Simulation summary

the gas-phase dissociative ionization e⁻ + Si(NMe2)2(OMe) → Si(NMe2)2 + OCH3⁺ (rearranged) + 2 e⁻ | ωB97M-V//ωB97X-D3(BJ) (remark: not checked against measurements) | reaction threshold energy from thermochemistry at 0 K 9.91 eV
aqueous conversion of [Zn(CH5N)(H2O)5]²⁺ (octahedral, singlet, ligand bound by 1 amine N) to [Zn(CH5N)(H2O)3]²⁺ (tetrahedral, singlet, ligand bound by 1 amine N), balanced by liquid water; ligand, in any protonation state: methylamine | ωB97M-V/SMD//B3LYP-D4 with no outer waters (remark: not checked against measurements) | ΔG°(25 °C) 16.2 kJ mol⁻¹
reaction CoH(PF3)4(g) + AlI3(g) → CoAl(s) + 4 PF3(g) + 1/2 H2(g) + 3/2 I2(g) | ωB97M(2) with measured sublimation enthalpies and rev-vdW-DF2's formation energy of the solid (remark: the same calculation in ωB97M-V missed its lab check) | 298 K reaction enthalpy 6.03 eV
slab model of the orthorhombic Pca21 HfO2 (111) surface (free-standing, 5 cation layers), polar axis c, with 2 H2O taken up on each face per 45 Å² cell | LDA on r²SCAN+rVV10 geometries (remark: not checked against measurements; includes the effect of the field from its faces' net charge) | slab energy in excess of the bulk crystal and free H2O at 0 K, divided by the total area of both surfaces 0.398 J/m² | energy with respect to the bulk monoclinic (P21/c) phase and isolated H2O at 0 K 160.2 meV per cation
Si3N4, recoiling N atom, β-Si3N4 structure, on a threefold axis, bonded to 3 Si, 182-atom cell at 0 K, kicked along [-0.73 0.22 0.51 1], 40° from pointing at a bonded neighbour, on a line that passes 0.4 Å from the Si atom 4.3 Å ahead, one trajectory after a recoil of 15.7 eV | r²SCAN molecular dynamics | potential energy relative to the perfect crystal at 2.29 fs 1.93 eV | potential energy relative to the perfect crystal at 3.83 fs 4.74 eV | potential energy relative to the perfect crystal at 5.43 fs 6.91 eV | potential energy relative to the perfect crystal at 8.21 fs 6.82 eV | potential energy relative to the perfect crystal at 11.55 fs 8.08 eV | potential energy relative to the perfect crystal at 18.08 fs 11.16 eV
gaseous CH2CHCCH, 10 Pa in 100 Pa of N2 | unimolecular rate theory on r²SCAN-D4//PBE0-D3(BJ) (remark: the same calculation in ωB97M-V missed its lab check on main-group rates; faster routes may be missing) | log k upper limit (base 10, k in s⁻¹) for total one-step unimolecular decomposition at 100 °C -35.9 | log k upper limit (base 10, k in s⁻¹) for total one-step unimolecular decomposition at 200 °C -24.7 | log k upper limit (base 10, k in s⁻¹) for total one-step unimolecular decomposition at 300 °C -17.4 | log k upper limit (base 10, k in s⁻¹) for total one-step unimolecular decomposition at 400 °C -12.3 | T at which k_uni,max = 0.01 s⁻¹ (upper bound, all one-step unimolecular decomposition channels) 790 °C
SiO2 on Si(110), Si dangling bond (backed by three Si, a centre of the Pb family) near the interface, 0.7 Å into the Si from interface 2, total charge 0, reaction: Si• + HF → Si-F + H | LC-ωPBE (remark: one path at one site in one model; the released atom ends up bonded, not free; an end point may not be fully relaxed; more than one step, with one saddle converged; the path dips below its start; not checked against measurements) | forward energy barrier 0.86 eV
Al(N(CH3)2)I* → AlI* + N(CH3)2* on the Al-terminated Al3Ta(110) surface | rev-vdW-DF2 (remark: this method puts whole depositions too far uphill; the surface itself rearranges) | ΔEr (each adsorbed species calculated separately) 0.61 eV
reaction Al(CH3CH(CH2)CH3)2(acac)* → Al(CH3CH(CH2)CH3)2* + acac* on Al-terminated θ-CuAl2(001), acac: acetylacetonate | optB88-vdW//rev-vdW-DF2 (remark: this method puts whole depositions too far uphill; the surface itself rearranges) | ΔEr (each adsorbed species calculated separately) 0.33 eV
Li/B co-substituted wurtzite ZnO with cation-site fractions of 4.17% Li and 4.17% B, stress-free, one quasi-random Zn44Li2B2O48 cell | HSE06 (remark: not checked against measurements) | a-axis lattice parameter 3.211 Å | lattice constant c 5.166 Å
CH3CH2C(ads) → CH3CHC(ads) + H(ads) on the Ni(111) surface | optB88-vdW//rev-vdW-DF2 (remark: not checked against measurements) | ΔEr (each adsorbed species calculated separately) 0.17 eV
wurtzite AlN with B on 16.7% of the cation sites, (0001) film at -3% biaxial strain, one quasi-random Al40B8N48 cell, uniform polarization reversal through the layered hexagonal structure | r²SCAN+rVV10 (remark: not checked against measurements) | polarization switching barrier 479.0 meV per formula unit | energy offset of the reversed-polarization state from the starting state, without dopant migration 2.0 meV per formula unit